Calculations on the reaction Ru(OH)F4* + H* → RuF4* + H2O* on Ru(0001) with harmonic transition-state theory on rev-vdW-DF2 (remark: this method missed its lab check on barriers; the saddle is only one stage's, and another may be higher; DFT didn't follow the whole path) yield a log10 of the forward rate constant in s⁻¹ (200 °C, per site at unit coverages) of 1.4, a log10 of the forward rate constant in s⁻¹ (300 °C, per site at unit coverages) of 3.6, a log10 of the forward rate constant in s⁻¹ (400 °C, per site at unit coverages) of 5.1 and a log10 of the backward rate constant in s⁻¹ (300 °C, per site at unit coverages) of 5.5.
Calculations on loss of one Br atom from adsorbed SiBr2N(CH3)2 to the surface, forming SiBrN(CH3)2* and Br*, on Si-terminated MoSi2(112) in the tetragonal phase with harmonic transition-state theory on r2SCAN+rVV10//rev-vdW-DF2 (remark: the same calculation in rev-vdW-DF2 missed its lab check on barriers) yield a log10 of the forward rate constant in s⁻¹ (200 °C) of 11.3, a log10 of the forward rate constant in s⁻¹ (300 °C) of 11.6, a log10 of the forward rate constant in s⁻¹ (400 °C) of 11.7 and a log10 of the backward rate constant in s⁻¹ (300 °C, per site at unit coverages) of 9.0.
With harmonic transition-state theory on r2SCAN+rVV10//rev-vdW-DF2, we obtain for the reaction AlI2* → AlI* + I* on Al-terminated Al3Ta(110) (remark: the same calculation in rev-vdW-DF2 missed its lab check on barriers) a log10 of the forward rate constant in s⁻¹ (200 °C) of 7.3, a log10 of the forward rate constant in s⁻¹ (300 °C) of 8.3 and a log10 of the forward rate constant in s⁻¹ (400 °C) of 9.1.
Calculations on scission of surface-bound CH2CCCHCH2CHC into surface-bound CCHCH2CHC and CH2C on Ir(111) with harmonic transition-state theory on optB88-vdW//rev-vdW-DF2 (remark: the same calculation in rev-vdW-DF2 missed its lab check on barriers) yield a log10 of the forward rate constant in s⁻¹ (200 °C) of 4.9, a log10 of the forward rate constant in s⁻¹ (300 °C) of 6.4, a log10 of the forward rate constant in s⁻¹ (400 °C) of 7.5 and a log10 of the backward rate constant in s⁻¹ (300 °C, per site at unit coverages) of -1.9.